Simulation summary

Formula & Space group & System & Method & Remark & Result \\
\hline
ordered In0.25Al0.75P & P-43m, cubic & Li-on-In substitution, an ordered alloy & r2SCAN & - & Bader charge on Li for defect charge state q = -2 0.85 e \\
densified SiO2 glass & - & reaction Si-O + HCl → Si-Cl + H-O of one molecule with one Si-O bond, at one 1.63 Å bond picked as typical, with the attacked Si bonded to 4 O, and the leaving O to 2 Si at an angle of 124° to the bond & PBE0-D3(BJ) on r2SCAN+rVV10 geometries & the glass is a bond-switching model & calculated E_LUMO − E_HOMO at Γ for the starting cell without the molecule 8.19 eV; calculated Eg(Γ) of the cell in the reactant complex 7.35 eV \\